Simulation summary

Mg2TiO4 (P-3); r²SCAN; formation energy -3.1 eV atom⁻¹; vs observed: Mg2TiO4 (Fd-3m): formation enthalpy -2164 kJ/mol, or -3.2046 eV/atom (298 K)
CuLiMg$_{3}$Ni$_{3}$O$_{8}$ (C2/m, no. 12); r2SCAN+U; total magnetic moment per atom 0.2 μB per atom
Al$_{3}$Fe$_{2}$Pd (C2/m, no. 12); r²SCAN; atomic volume 13 Å3/atom
Ir$_{8}$Mn (I4/mmm, no. 139); r²SCAN; total magnetic moment per atom 0.1 μB per atom
S$_{5}$Y$_{3}$ (P2$_{1}$, no. 4); PET-MAD, harmonic, on a structure that the potential relaxed and DFT didn't; lowest zone-center optical phonon frequency (MLIP, imaginary shown as negative) 21 cm-1; highest Γ-point phonon frequency without LO-TO splitting (machine-learning potential) 415 cm-1; MLIP-predicted frequency of the softest cell-doubling mode (negative for an unstable mode) 11 cm-1; frequency of the most unstable phonon mode with a machine-learned interatomic potential (negative, or 0 if all modes are stable) 0 cm-1; highest phonon frequency from a machine-learned interatomic potential 415 cm-1; ⟨ω$_{ph}$⟩ (ML potential) 199 cm-1
Ba6Si (R-3); r²SCAN; formation energy -0.1 eV atom⁻¹
MnS$_{6}$WZn$_{2}$ (P3, no. 143); r2SCAN+rVV10; volumetric mass density 4.72 g/cm3; energy relative to the most stable decomposition products 104 meV atom⁻¹; cohesive energy per atom 4.17 eV atom⁻¹; DOS at E$_{F}$ 0.05 per eV per atom
B$_{2}$BaO$_{6}$Zr (R$\bar{3}$, no. 148); r2SCAN+rVV10; modulus of rigidity 42 GPa; Young modulus 112 GPa
O$_{6}$SiSr$_{2}$Ti (P$\bar{1}$, no. 2), nonmagnetic calculation; r²SCAN; formation energy -3.2 eV atom⁻¹
CuCdO2 (I41/a); r²SCAN; bulk modulus B$_{0}$ 130 GPa
CsN$_{2}$Nb (Fd$\bar{3}$m, no. 227); HSE06; formation energy -0.8 eV atom⁻¹
Cs2RbIn6 (P4/mmm); r²SCAN; total magnetic moment per atom 0.0 μB per atom
Cr$_{4}$FeLiS$_{8}$ (P$\bar{1}$, no. 2); r²SCAN; maximum on-site magnetic moment 3.70 μB; net magnetization 0.34 T; ferromagnetic stabilization energy relative to the lowest competing magnetic order -79 meV per magnetic atom
AlLa$_{2}$Mg (Fm$\bar{3}$m, no. 225); r²SCAN; total magnetic moment per atom 0.0 μB per atom
CrGa$_{2}$ScSe$_{6}$ (P2$_{1}$/m, no. 11); r2SCAN+rVV10 (remark: the magnetic order is undecided); maximum on-site magnetic moment 2.94 μB; net magnetization 0.14 T; ferromagnetic stabilization energy relative to the lowest competing magnetic order 0.0 meV per magnetic atom
BiO$_{4}$Ru (Pna2$_{1}$, no. 33); r²SCAN; largest altermagnetic band splitting 0.19 eV; average altermagnetic spin splitting 0.025 eV; altermagnetic (AM) stabilisation energy ΔE = min(E$_{non}$-AM) − min(E$_{AM}$) 7.7 meV per magnetic atom
Fe$_{3}$O$_{8}$Ti$_{2}$ (Cmc2$_{1}$, no. 36); r2SCAN+U (remark: the magnetic order is undecided); maximum on-site magnetic moment 3.83 μB; net magnetization 0.00 T; ferromagnetic stabilization energy relative to the lowest competing magnetic order -19 meV per magnetic atom
Sb$_{2}$Se$_{5}$W (P6$_{3}$/mmc, no. 194); r2SCAN+rVV10; total magnetic moment per atom 0.0 μB per atom
CrN$_{5}$P$_{2}$ (P2$_{1}$/c, no. 14); HSE06+D3; calculated VBM–CBM gap 2.6 eV
SrCdI4 (Cmcm), (111) surface; r2SCAN+rVV10; surface energy 0.2 J m⁻²
Al$_{2}$Fe$_{6}$NbSc$_{3}$ (P3m1, no. 156); r²SCAN; volumetric mass density 5.75 g/cm3; energy relative to the most stable decomposition products 15 meV atom⁻¹; cohesive energy per atom 4.71 eV atom⁻¹; DOS at E$_{F}$ 0.47 per eV per atom
GeIn$_{2}$NiO$_{6}$ (R3, no. 146); r2SCAN+U; total magnetic moment per atom 0.0 μB per atom
Ga$_{2}$S$_{5}$Si (R$\bar{3}$m, no. 166); r2SCAN+rVV10; atomic volume 20 Å3/atom
Sr2IrO5 (Pna21); HSE06; calculated E$_{g}$^dir 2.12 eV